Simulation summary

Co-decorated Σ7(321)/[1̄11] STGB in fcc-Cu, substituting for Cu, 1.05 solute atoms per nm² | r2SCAN + Landauer transport (remark: this method missed its lab check on pure metals' clean boundaries; the solute hardly binds there; the solute's site lies off the boundary plane; the functionals differ widely on the added resistance; what a magnetic solute adds depends strongly on the functional; may not be converged) | spin-up RA product 0.326 fΩ m² | spin-down RA product 0.418 fΩ m²